r2SCAN meta-GGA predicts that Rh2Si in Pnma (Co2Si prototype, b < a < c setting, [001] tensile loading, other stresses relaxed to zero) has a Cauchy stress at 1% tensile strain of 1.56 GPa, a Cauchy stress at 2.5% tensile strain of 3.75 GPa, a Cauchy stress at 5% tensile strain of 7.08 GPa, a Cauchy stress at 7.5% tensile strain of 9.56 GPa, a Cauchy stress at 10% tensile strain of 10.8 GPa and a Cauchy stress at 12.5% tensile strain of 11.0 GPa. harmonic transition-state theory on optB88-vdW//rev-vdW-DF2 predicts that the reaction Ru(EtCp)(dmpd)* → Ru(cyclo[C(CH2CH3)CCHCHCH])(dmpd)* + H* on Ru(10-15) precovered with 1.2 (EtCp) per nm² (1.69 nm² cell, dmpd: 2,4-dimethylpentadienyl) (remark: the same calculation in rev-vdW-DF2 missed its lab check on clean surfaces' barriers; may be too fast, as any rise to the separated fragments isn't counted) has a log10 k_fwd (s⁻¹) at 200 °C of 1.3, a log10 k_fwd (s⁻¹) at 300 °C of 3.2, a log10 k_fwd (s⁻¹) at 400 °C of 4.6 and a base-10 logarithm of the reaction probability per incident gas molecule at 300 °C, if not blocked by the layer of 0.0.